formula  space group  system  functional  remark  result
molybdenum (Mo)  Im3̄m  cleavage along a (100) plane doped with Mg at Mo sites, 2.52 Mg atoms/nm² (1 per 4 primitive surface cells), charge-neutral supercell, cleaved between atomic layers 1.58 Å apart  r2SCAN+rVV10 on r2SCAN geometries  the same calculation in r2SCAN missed its lab check; r2SCAN probably overstates the clean faces' magnetism  change in relaxed work of separation per Mg atom (bulk-to-surface segregation energy, negative if embrittling) -2.42 eV; relaxed (W_sep − W_sep,pure)/W_sep,pure -13.0 %
nickel disilicide (NiSi₂)  Fm3̄m  Rhᵢ migration  PBEsol on r2SCAN geometries  not checked against measurements  migration barrier in all three dimensions 2.71 eV; highest saddle-point energy along the Rh diffusion path relative to bulk Rh 2.74 eV